| crystal | functional | remark | activation barrier from the adsorbed reactant [eV] |
|---|---|---|---|
| decomposition of adsorbed Si(CH<sub>3</sub>)(OC(CH<sub>3</sub>)(CHC(CH<sub>3</sub>)(O))) to adsorbed SiOC(CH<sub>3</sub>)(CHC(CH<sub>3</sub>)(O)) and adsorbed CH<sub>3</sub> on Mo(110) | RPBE//rev-vdW-DF2 | - | 1.51 |
| the reaction CH3CO* → CH2CO* + H* on Ru(0001) | rev-vdW-DF2 | this method missed its lab check | 0.43 |